ferroelectric orthorhombic hafnium oxide, substitutional Ti on the Hf site paired with substitutional Al on the Hf site, energetically preferred configuration in each charge state; DD-r2SCAN (remark: not checked against measurements); min eig(Pij), elastic dipole tensor, q = -1, EF − E_VBM = 0 (positive for expansion) -16.6 eV; median eigenvalue of Pij for q = -1 and EF = Ev (positive = lattice expansion) -5.7 eV; maximum eigenvalue of the elastic dipole tensor Pij for q = -1 and EF = E_VBM (positive = expansive) -0.3 eV
α-Al2O3 in R-3c, N on O's site next to Zr on Al's site, in its lowest form at each charge; DD-r2SCAN (remark: not checked against measurements); lowest principal elastic dipole moment at charge 0 (positive sign: defect expands the lattice) 17.6 eV; P2 (q = 0), elastic dipole tensor eigenvalue with P1 ≤ P2 ≤ P3 (positive for expansion) 22.6 eV; largest eigenvalue of the defect force-dipole tensor at charge 0 (positive when the defect expands the lattice) 23.6 eV
4H-silicon carbide, substitutional Sc on the Si site paired with substitutional Cl on the C site, energetically preferred configuration in each charge state; r²SCAN (remark: not checked against measurements); min eig(Pij), elastic dipole tensor, q = +1, EF − E_VBM = 0 (positive for expansion) 11.5 eV; median eigenvalue of Pij for q = +1 and EF = Ev (positive = lattice expansion) 36.2 eV; maximum eigenvalue of the elastic dipole tensor Pij for q = +1 and EF = E_VBM (positive = expansive) 37.6 eV
wurtzite aluminum nitride in P6_3mc, H interstitial paired with substitutional Ca on the Al site, energetically preferred configuration in each charge state; HSE06 (remark: the pair may not be bound; not checked against measurements); min eig(Pij), elastic dipole tensor, q = -2, EF − E_VBM = 0 (positive for expansion) 8.1 eV; median eigenvalue of Pij for q = -2 and EF = Ev (positive = lattice expansion) 29.5 eV; maximum eigenvalue of the elastic dipole tensor Pij for q = -2 and EF = E_VBM (positive = expansive) 31.0 eV
diamond cubic silicon, H interstitial paired with a substitutional S impurity, energetically preferred configuration in each charge state; r²SCAN; lowest principal elastic dipole moment at charge 0 (positive sign: defect expands the lattice) 2.0 eV; P2 (q = 0), elastic dipole tensor eigenvalue with P1 ≤ P2 ≤ P3 (positive for expansion) 2.0 eV; largest eigenvalue of the defect force-dipole tensor at charge 0 (positive when the defect expands the lattice) 3.8 eV
alpha-quartz germanium dioxide, substitutional N on the O site paired with substitutional Al on the Ge site, energetically preferred configuration in each charge state; r²SCAN (remark: the supercell may bias an open shell's anisotropy; depends on the cell's size; not checked against measurements); min eig(Pij), elastic dipole tensor, q = +1, EF − E_VBM = 0 (positive for expansion) -14.1 eV; median eigenvalue of Pij for q = +1 and EF = Ev (positive = lattice expansion) 4.0 eV; maximum eigenvalue of the elastic dipole tensor Pij for q = +1 and EF = E_VBM (positive = expansive) 5.9 eV